DFT-r2SCAN predicts that tetragonal MgFe2P2 (space group I4/mmm) (remark: With all its spins parallel, the crystal lies 7.9 meV per spin above this order in r2SCAN, which is far less than in the model. So its spins don't follow the model, and none of these values can be relied on) has a mean local plus induced spin moment per Fe atom of 0.95 μB.